Compound; Symmetry; Case; Functional; Result
rhombohedral CaPd2Sn; R-3m, no. 166; uniaxial strain ε = +3% along [1-100]; GGA-PBEsol; lowest optical phonon at the zone centre (negative if imaginary) 72.50 cm⁻¹
trigonal V2TiSiC4; P3m1, no. 156; uniaxial strain ε = +2.25% along [0001]; GFN1-xTB (tight binding); lowest optical phonon at the zone centre (negative if imaginary) 73.39 cm⁻¹
tetragonal V4Rh; I4/m, no. 87; fixed Ta4Rh cell; r²SCAN; lowest optical phonon at the zone centre (negative if imaginary) 71.36 cm⁻¹
RuPt2Zn; P4/mmm; -; PET-MAD-S 1.6 (machine-learned potential); lowest optical phonon at the zone centre (negative if imaginary) 77.97 cm⁻¹
trigonal TiP2O6F2; P-3m1, no. 164; (0001)-plane biaxial strain: -1.5%; HSE06+D3; lowest optical phonon at the zone centre (negative if imaginary) -100.0 cm⁻¹
tetragonal YBiO2I2; P4mm, no. 99; (001)-plane biaxial strain: +1%; HSE06+D3(BJ); lowest optical phonon at the zone centre (negative if imaginary) 51.64 cm⁻¹
orthorhombic W2VSi6; C222, no. 21; -; PET-OMat-S (machine-learned potential); lowest optical phonon at the zone centre (negative if imaginary) 143.8 cm⁻¹
hexagonal V3ZnC2; P63/mmc, no. 194; -; GGA-PBEsol; "lowest optical phonon at the zone centre (negative if imaginary) 72.28 cm⁻¹; resistivity from phonons at 300 K (in the basal plane) 26.92 μΩ cm; resistivity from phonons at 300 K (along c) 61.22 μΩ cm; electron-phonon coupling constant λ 0.278; electrons' mean free path at 300 K 5.748 nm"
orthorhombic YTeBr; Pmmn, no. 59; -; r²SCAN+D3(BJ); lowest optical phonon at the zone centre (negative if imaginary) 49.94 cm⁻¹
trigonal In3Ga5Se5S3; P3m1, no. 156; +1.5% biaxial (0001) strain at constant perpendicular cell length; r²SCAN+D3(BJ); lowest optical phonon at the zone centre (negative if imaginary) 12.01 cm⁻¹
Pt4Si3Ge; R3m; -; PET-OMAD-S (machine-learned potential); lowest optical phonon at the zone centre (negative if imaginary) -69.01 cm⁻¹
tetragonal W2Ti2Ge3Si5; P4mm, no. 99; -; GGA-PBEsol; "lowest optical phonon at the zone centre (negative if imaginary) 126.4 cm⁻¹; resistivity from phonons at 300 K (in the basal plane) 16.41 μΩ cm; resistivity from phonons at 300 K (along c) 23.25 μΩ cm; electron-phonon coupling constant λ 0.314; electrons' mean free path at 300 K 9.550 nm"